DFT results

Q: What does HSE06 on r2SCAN geometries give for an O atom (bonded to 2 In and 1 Zn at 1.87 to 2.13 Å) in reduced-density amorphous InGaZnO4 (ρ = 5.53 g cm⁻³) (undefected host, quenched structure no. 2) (remark: such values missed their lab check; a learned potential made the glass)?
A: The quadrupole coupling C_Q of ¹⁷O is 5.70 MHz.